First-principles data

Nb2MoAl (Fm-3m, no. 225) / LAK / electronic DOS in a window of about ±0.4 eV centered on the Fermi energy 0.811 states/eV per atom
Co5PtAl6 (Cmmm, no. 65) / r2SCAN / electronic DOS in a window of about ±0.4 eV centered on the Fermi energy 0.378 states/eV per atom / spin polarisation in the vicinity of the Fermi level 39.03 % / maximum site-projected spin moment 0.735 μB
Co6PtGe4 (P3m1, no. 156), (0001) biaxial strain, ε∥ = +3%, ε⊥ = 0 / PBEsol / electronic DOS in a window of about ±0.4 eV centered on the Fermi energy 1.134 states/eV per atom / spin polarisation in the vicinity of the Fermi level -41.38 % / maximum site-projected spin moment 1.506 μB / total energy per atom referenced to zero strain 30.51 meV atom⁻¹ / average in-plane stress (tensile positive) 11.93 GPa
Co6Sn5Al (Cmmm), spins ferromagnetic / PBEsol / electronic DOS in a window of about ±0.4 eV centered on the Fermi energy 0.673 states/eV per atom / spin polarisation in the vicinity of the Fermi level -40.20 % / maximum site-projected spin moment 0.712 μB
CoNiCu3 (Fmm2), I4mm order / r2SCAN / electronic DOS in a window of about ±0.4 eV centered on the Fermi energy 0.608 states/eV per atom / spin polarisation in the vicinity of the Fermi level -51.58 % / maximum site-projected spin moment 1.962 μB
FeZn13 (C2/m) / vdW-DF-cx / electronic DOS in a window of about ±0.4 eV centered on the Fermi energy 0.285 states/eV per atom
ZrIr2SiGe (I4mm, no. 107), using the ZrNi2SiGe cell parameters / LDA / electronic DOS in a window of about ±0.4 eV centered on the Fermi energy 0.330 states/eV per atom
Ir4Rh4Zn4Al3In (P-42m) / r2SCAN (remark: doubtful) / electronic DOS in a window of about ±0.4 eV centered on the Fermi energy 0.288 states/eV per atom
LuNi7O12 (Im-3, no. 204) / r2SCAN / electronic DOS in a window of about ±0.4 eV centered on the Fermi energy 0.327 states/eV per atom / spin polarisation in the vicinity of the Fermi level -7.96 % / maximum site-projected spin moment 0.953 μB
YNi4B (P6/mmm, no. 191) / SCAN / electronic DOS in a window of about ±0.4 eV centered on the Fermi energy 0.573 states/eV per atom
Rh3Ni3Ru2Al8 (P4/mmm, no. 123) / LDA / electronic DOS in a window of about ±0.4 eV centered on the Fermi energy 0.349 states/eV per atom
ordered Ag5Te2Se0.5S0.5 (C2, no. 5) / SOGGA11 / electronic DOS in a window of about ±0.4 eV centered on the Fermi energy 0.393 states/eV per atom